Computed values

At the PBEsol level, tetragonal ordered Na₀.₅Li₀.₅GaS₂ (#82) shows a volume of 21.4 Å³ per atom. According to rVV10, monoclinic LiSe₈ (#12) (remark: without LO-TO splitting) has a highest zone-center phonon frequency of 335 cm⁻¹. According to MACE-MPA-0+D3(BJ) (machine-learned potential), MgZn5TeSSe4 (Cm) has a formation energy of -0.72 eV per atom. At the LDA level, rhombohedral Se₆Sn₂Zr (#148) (remark: doubtful: it includes the strain energy of another functional's geometry) shows a formation energy of -0.58 eV per atom.